## zincblende Al0.75Sc0.25N with 6.25% Hf and 2.08% charge-compensating vacancies on the cation sublattice, stress-free, one quasi-random Al32Sc12Hf3N48 cell
HSE06 on r2SCAN+rVV10 geometries results
remark: not checked against measurements
VBM position with the wurtzite VBM as zero, anion-aligned: 0.27 eV
conduction band minimum relative to that of the wurtzite phase, anion-aligned: -0.67 eV

## Ca+Hf co-substituted rocksalt AlN (cation-site fractions: 12.5% Ca, 12.5% Hf), stress-free, one quasi-random Al36Ca6Hf6N48 cell
HSE06 on r2SCAN+rVV10 geometries results
remark: not checked against measurements
VBM position with the wurtzite VBM as zero, anion-aligned: 0.01 eV
conduction band minimum relative to that of the wurtzite phase, anion-aligned: -0.12 eV